First-principles data

Task: estimate the r²SCAN+rVV10 result for ZrO2 (Pca2₁) (+2% biaxial strain in the (001) plane of the film).
Answer: effective coordination number of Zr 6.6, mean bond length of Zr 2.158 Å, effective coordination number of O 3.3 and mean bond length of O 2.158 Å